r2SCAN run on half-Heusler BiMgLi finished: E_f = -0.5 eV per atom
r2SCAN run on InKO2 in R-3m finished: E_f = -1.8 eV per atom
r2SCAN run on AlZrNi2 in Fm-3m finished: E_f = -0.6 eV per atom
r2SCAN run on RhCr3N in Pm-3m finished: E_f = -0.3 eV per atom
r2SCAN run on elpasolite AlKCs2F6 finished: E_f = -3.5 eV per atom
r2SCAN run on ordered Mg0.75Cd0.25S in P-43m finished: E_f = -1.4 eV per atom
r2SCAN run on Pt2ScSi in Cmcm finished: E_f = -1.2 eV per atom
r2SCAN run on LaLi3Sb2 in P-3m1 finished: E_f = -1.0 eV per atom
r2SCAN+rVV10 run on Na2SnF6 (sodium hexafluorostannate) in P42/mnm finished: E_f = -3.0 eV per atom
r2SCAN run on ZnCdLi2P2 in R3m finished: E_f = -0.6 eV per atom
r2SCAN+rVV10 run on LuRbSe2 in R-3m finished: E_f = -2.0 eV per atom